alpha-Al2O3 (space group R-3c), interstitial B, with the pure elements as reservoirs / DFT-HSE06 (remark: a lower state may be missing; not checked against measurements) / ΔH_f (E_F = E_VBM + E_g/2): 3.52 eV / stable charge state q at midgap E_F: 3 e / formation energy at the VBM for charge state +3: -8.64 eV / formation energy at the VBM for charge state +1: 1.63 eV
rhombohedral IGZO (ZnInGaO4) (space group R3m, #160), hydrogen interstitial, with the pure elements as reservoirs / r²SCAN with HSE06 band edges (remark: a lower state may be missing; not checked against measurements) / ΔH_f (E_F = E_VBM + E_g/2): -0.82 eV / stable charge state q at midgap E_F: 1 e
zinc-blende GeSi (space group F-43m), interstitial N, with the pure elements as reservoirs / DFT-HSE06 (remark: a lower state may be missing; not checked against measurements) / ΔH_f (E_F = E_VBM + E_g/2): 2.00 eV / stable charge state q at midgap E_F: 0.00 e / formation energy at the VBM for charge state +1: 1.64 eV / formation energy at the VBM for charge state 0: 2.00 eV / formation energy at the VBM for charge state -1: 2.62 eV
indium monoarsenide (InAs), substitutional chromium impurity at the indium site, with the pure elements as reservoirs / DFT-HSE06 (remark: a hybrid suits this metal reservoir poorly; not checked against measurements) / ΔH_f (E_F = E_VBM + E_g/2): 1.25 eV / stable charge state q at midgap E_F: 0.00 e / formation energy at the VBM for charge state +1: 1.23 eV / formation energy at the VBM for charge state 0: 1.25 eV
zinc monoxide (ZnO), nickel interstitial, with the pure elements as reservoirs / rev-vdW-DF2 with HSE06 band edges (remark: a lower state may be missing; not checked against measurements) / ΔH_f (E_F = E_VBM + E_g/2): 2.08 eV / stable charge state q at midgap E_F: 2 e
hexagonal molybdenum(IV) telluride, substitutional antimony impurity at the molybdenum site, with the pure elements as reservoirs / DFT-HSE06 (remark: a hybrid suits this metal reservoir poorly; not checked against measurements) / ΔH_f (E_F = E_VBM + E_g/2): 3.43 eV / stable charge state q at midgap E_F: -1 e / formation energy at the VBM for charge state +1: 3.28 eV / formation energy at the VBM for charge state 0: 3.52 eV / formation energy at the VBM for charge state -1: 4.03 eV / formation energy at the VBM for charge state -2: 5.04 eV
tetragonal barium titanium oxide (space group P4mm, #99), copper interstitial, with the pure elements as reservoirs / rev-vdW-DF2 with HSE06 band edges (remark: the perfect host is probably unstable at 0 K; a lower state may be missing; not checked against measurements) / ΔH_f (E_F = E_VBM + E_g/2): 2.32 eV / stable charge state q at midgap E_F: 2 e
HfO2 (space group P42/nmc), Mg on Hf's site, with the pure elements as reservoirs / r²SCAN with HSE06 band edges (remark: not checked against measurements) / ΔH_f (E_F = E_VBM + E_g/2): 3.45 eV / stable charge state q at midgap E_F: -2 e